Calculated properties

Calculations on Ca2RuO3Cl (space group Cmcm) with r²SCAN+rVV10 yield a heat of formation of -2.3 eV atom⁻¹.